PuPd2Si2 (No. 139) by LDA (VWN) → density of electronic states g(E) within roughly 0.4 eV on either side of the Fermi level 1.733 states/eV per atom, highest spin magnetic moment among all atomic sites 4.806 μ_B
WRu6Al5 (No. 65) by r2SCAN → density of electronic states g(E) within roughly 0.4 eV on either side of the Fermi level 0.495 states/eV per atom, Voigt–Reuss–Hill shear modulus 128.9 GPa, modulus of elasticity (Hill average) 328.2 GPa, νH 0.273, aggregate compressional wave velocity VP 6.604 km/s, aggregate shear-wave velocity VS 3.693 km/s